First-principles data

Sc$_3$NCl$_3$ (I4$_1$32), wavelength: 1000, thickness: 10; r2SCAN meta-GGA; minimum plasma frequency over polarization directions: 2.08 eV; ratio of the second-largest to the largest principal plasma energy: 1; 1000 nm reflectivity: 41 %; localised surface plasmon Q factor (−ε$_1$/ε$_2$) for 1000 nm light: 0.00; L*: 70; a* (+ red, − green): 2
MgAlTi$_6$N$_8$ (Fm$\bar{3}$m); r2SCAN meta-GGA; minimum plasma frequency over polarization directions: 5.69 eV; ratio of the second-largest to the largest principal plasma energy: 1; fraction of incident solar radiation absorbed by a flat surface: 40 %; daylight transmittance at a film thickness of 10 nm: 76 %; localised surface plasmon Q factor (−ε$_1$/ε$_2$) for 633 nm light: 1.04; 633 nm reflectivity: 52 %
La$_4$TiNb$_4$O$_{15}$ (R$\bar{3}$c), wavelength: 633, thickness: 10; r2SCAN meta-GGA; minimum plasma frequency over polarization directions: 1.93 eV; ratio of the second-largest to the largest principal plasma energy: 1; 633 nm reflectivity: 25 %; localised surface plasmon Q factor (−ε$_1$/ε$_2$) for 633 nm light: 0.07; L*: 46; a* (+ red, − green): 16
Bi$_8$Te (Pnma), wavelength: 633, thickness: 10; r²SCAN+rVV10; minimum plasma frequency over polarization directions: 0.43 eV; ratio of the second-largest to the largest principal plasma energy: 0.88; 633 nm reflectivity: 80 %; localised surface plasmon Q factor (−ε$_1$/ε$_2$) for 633 nm light: 0.77; L*: 92; a* (+ red, − green): 0.00
KCr$_3$S$_3$ (Fmmm); r2SCAN meta-GGA; minimum plasma frequency over polarization directions: 0.65 eV; ratio of the second-largest to the largest principal plasma energy: 1; fraction of incident solar radiation absorbed by a flat surface: 70 %; daylight transmittance at a film thickness of 200 nm: 2 %; localised surface plasmon Q factor (−ε$_1$/ε$_2$) for 555 nm light: 0.00; 555 nm reflectivity: 20 %
Cs$_2$K$_2$O (Cmcm), wavelength: 633, thickness: 10; r2SCAN meta-GGA; minimum plasma frequency over polarization directions: 1.12 eV; ratio of the second-largest to the largest principal plasma energy: 0.94; spectral width of the transparent region above the lowest plasmon frequency: 0.00 eV; 633 nm reflectivity: 31 %; localised surface plasmon Q factor (−ε$_1$/ε$_2$) for 633 nm light: 0.35; L*: 53
LuMg$_2$S$_3$ (P$\bar{3}$m1); r²SCAN+rVV10; minimum plasma frequency over polarization directions: 1.52 eV; ratio of the second-largest to the largest principal plasma energy: 1; fraction of incident solar radiation absorbed by a flat surface: 65 %; daylight transmittance at a film thickness of 10 nm: 86 %; localised surface plasmon Q factor (−ε$_1$/ε$_2$) for 1550 nm light: 5.28; 1550 nm reflectivity: 67 %
Ca$_2$YC$_6$ (C2/m); r2SCAN meta-GGA; minimum plasma frequency over polarization directions: 0.97 eV; ratio of the second-largest to the largest principal plasma energy: 0.79; fraction of incident solar radiation absorbed by a flat surface: 56 %; daylight transmittance at a film thickness of 10 nm: 92 %; localised surface plasmon Q factor (−ε$_1$/ε$_2$) for 633 nm light: 0.72; 633 nm reflectivity: 35 %
MgHf$_3$CN$_3$ (Pm$\bar{3}$m); r2SCAN meta-GGA; minimum plasma frequency over polarization directions: 4.89 eV; ratio of the second-largest to the largest principal plasma energy: 1; fraction of incident solar radiation absorbed by a flat surface: 56 %; daylight transmittance at a film thickness of 10 nm: 75 %; localised surface plasmon Q factor (−ε$_1$/ε$_2$) for 633 nm light: 0.00; 633 nm reflectivity: 19 %
Sc$_3$S$_4$ (Cmmm); r2SCAN meta-GGA; minimum plasma frequency over polarization directions: 3.36 eV; ratio of the second-largest to the largest principal plasma energy: 0.97; fraction of incident solar radiation absorbed by a flat surface: 66 %; localised surface plasmon Q factor (−ε$_1$/ε$_2$) for 1064 nm light: 2.45; 1064 nm reflectivity: 58 %; ΔR between polarizations at 1064 nm: 68 points
Ca$_3$LaO$_4$ (Pm$\bar{3}$m); r2SCAN meta-GGA; minimum plasma frequency over polarization directions: 3.92 eV; ratio of the second-largest to the largest principal plasma energy: 1; fraction of incident solar radiation absorbed by a flat surface: 46 %; daylight transmittance at a film thickness of 10 nm: 96 %; localised surface plasmon Q factor (−ε$_1$/ε$_2$) for 633 nm light: 1.49; 633 nm reflectivity: 57 %
K$_{14}$Cu$_{30}$Au$_{15}$ (P4/mmm), wavelength: 633, thickness: 10; GGA-PBEsol; minimum plasma frequency over polarization directions: 0.85 eV; ratio of the second-largest to the largest principal plasma energy: 1; 633 nm reflectivity: 34 %; localised surface plasmon Q factor (−ε$_1$/ε$_2$) for 633 nm light: 0.00; L*: 66; a* (+ red, − green): 2